Calculated properties

cubic (3C) C drift region of thickness 10 µm and dopant density 5 × 10^15 cm^-3 by Band-to-band tunnelling model with HSE06 gap and PBE momentum matrix elements (remark: an upper limit) -> log10 of the tunnelling current at breakdown -20 A/cm²